Computed values

rev-vdW-DF2 gives a sheet of SnGeSeTe (space group Pm) (1 layer) (remark: doubtful) an electron affinity (EA) of 3.55 eV.